compound, space group, case, theory, remark, result
wurtzite zinc monoxide, -, "substitutional In impurity at the Zn site, in its lowest form at each charge", r2SCAN, not checked against measurements, "relaxation volume of the defect with charge +1, electron chemical potential at the VBM 9.2 Å3; defect relaxation volume in charge state +1 at E_F = E_CBM 10.8 Å3; strain derivative of the defect formation energy, dE_f/dε, for biaxial tension in the (001) plane, q = +1, E_F at the VBM -110 meV/%; first derivative of the defect formation energy with respect to tensile strain, [100] uniaxial stress, q = +1, Fermi level pinned at the top of the valence band -29 meV/%"
GaAs (gallium monoarsenide), "F-43m, cubic", "substitutional Sb on the Ga site at the (111) intrinsic stacking fault, charge 0", r2SCAN (VASP), -, relaxation volume far from the fault 21.1 Å3